The reaction Si-CH3 + HF → Si-F + CH4 of one molecule with one Si-CH3 bond in carbon-doped oxide (SiCOH) with two CH3 for every three Si (amorphous Si₂₇C₁₈O₄₅H₅₄ model) (at one 1.83 Å bond picked for a low transition state, with the attacked Si bonded to 3 O and 1 C, and the leaving C to 3 H and 1 Si at angles of 110°, 111° and 113° to the bond) was studied in r2SCAN+rVV10 (remark: not checked against measurements; the glass is a bond-switching model), where its energy of the pre-reaction complex relative to the gas-phase molecule and the bare glass equals -0.47 eV. Tetrakis(dimethylamido)hafnium adsorbed on a full inhibitor layer of 1,2,4-triazole (bound by triazole → C2H3N3*; 3.8 per nm²) on bare ruthenium(0001) (1.57 nm² cell) was studied in transition-state theory on optB88-vdW//r2SCAN+rVV10 (remark: not checked against measurements; with estimated vibrations), where its Arrhenius E_des for intact molecular desorption at 250 °C equals 0.93 eV, its log10 of the rate coefficient for molecular desorption in s⁻¹ at 150 °C equals 8.0, its log10 of the rate coefficient for molecular desorption in s⁻¹ at 250 °C equals 10.1 and its log10 of the rate coefficient for molecular desorption in s⁻¹ at 350 °C equals 11.6. H₂S on GaN(10-10) with full OH coverage of the top Ga atoms and full H coverage of the top N atoms (one per atom) (coverage 1.01 per nm², intact) was studied in rev-vdW-DF2//r2SCAN+rVV10 (remark: not checked against measurements), where its binding energy to the surface (negative if bound) equals -0.37 eV. The reaction Si-O + H2 → Si-H + H-O of one molecule with one Si-O bond in amorphous HfSiO4 (at one 1.62 Å bond picked as typical, with the attacked Si bonded to 4 O, and the leaving O to 2 Si at an angle of 133° to the bond) was studied in rev-vdW-DF2 on r2SCAN+rVV10 geometries (remark: barely checked against measurements; a learned potential made the glass; probably about 0.2 eV too low, to judge by coupled cluster on molecules; the search is unsure in glasses with a metal), where its energy of the activated complex relative to the free gas and the bare glass equals 2.50 eV and its transition-state energy above the molecule's lowest state beside the bond equals 2.58 eV.